DFT results

With DFT (r2SCAN), we obtain for Rh on Zn's site in MgZn7Se8 (F-43m) (an ordered alloy, on the 4b site with 4 Se neighbours at a mean 2.47 Å) a nearest-neighbour distance dNN of Rh (neighbour: Se), charge -1 of 2.54 Å and a Δr(Rh) from the lattice site, q = -1 of 0.18 Å.